the gas-phase dissociative electron attachment e⁻ + AlMe2(SH) → AlMe2⁻ + SH
functional: PBE0-D3(BJ)//ωB97X-D3(BJ)
remark: not checked against measurements
Eth (thermochemical, 0 K): 3.32 eV

gas-phase ion-pair formation e⁻ + C5Me5 → C9H12⁺ (SMILES CC1=C(C)C(C)=C(C)[C]1) + CH3⁻ + e⁻, parent molecule: pentamethylcyclopentadienyl radical
functional: PBE0-D3(BJ)//ωB97X-D3(BJ)
remark: not checked against measurements; a ground state's spin is unsure
Eth (thermochemical, 0 K): 11.57 eV

PF3⁻ formation from RhH(PF3) by gas-phase DEA with loss of neutral RhH
functional: B2GP-PLYP-D3(BJ)//ωB97X-D3(BJ)
remark: not checked against measurements
Eth (thermochemical, 0 K): 2.69 eV

the gas-phase dissociative electron attachment e⁻ + TaCl4(OtBu) → TaCl4 + OtBu⁻
functional: B2GP-PLYP-D3(BJ)//ωB97X-D3(BJ)
remark: not checked against measurements
Eth (thermochemical, 0 K): 2.72 eV

gas-phase dissociative electron attachment e⁻ + SiCl2(NCMe) → SiCl(NCMe) + Cl⁻, NCMe: acetonitrile
functional: CCSD(T)//ωB97X-D3(BJ)
remark: not checked against measurements
Eth (thermochemical, 0 K): 0.62 eV

the gas-phase ion-pair formation e⁻ + SiHMe3 → SiMe3⁺ + H⁻ + e⁻
functional: ωB97M-V//ωB97X-D3(BJ)
remark: not checked against measurements
Eth (thermochemical, 0 K): 9.34 eV

the gas-phase dissociative ionization e⁻ + Nb(vinyl)F4 → NbF4⁺ + C2H3 + 2 e⁻
functional: PBE0-D3(BJ)//ωB97X-D3(BJ)
remark: not checked against measurements
Eth (thermochemical, 0 K): 10.84 eV

the gas-phase ion-pair formation e⁻ + RuF2(NH2) → RuF(NH2)⁺ + F⁻ + e⁻
functional: PBE0-D3(BJ)//ωB97X-D3(BJ)
remark: not checked against measurements; a ground state's spin is unsure
Eth (thermochemical, 0 K): 9.26 eV